DFT results

Task: estimate the r²SCAN result for Si on Ga's site with added H near the interface of Si3N4 on the polar faces of GaN (5.9 Å into the GaN from interface 1, the Ga face, (0001), of GaN against Si3N4) (remark: one site in one model; not checked against measurements).
Answer: hydrogen binding energy (> 0 if bound) relative to the interstitial 4.9 Å within GaN, EF at the CBM of GaN 0.18 eV